Calculated properties

Q: What does DFT-PBEsol give for Tl2ZnGeS4 [I-42m]?
A: The mean electron mass is 0.32 m_e.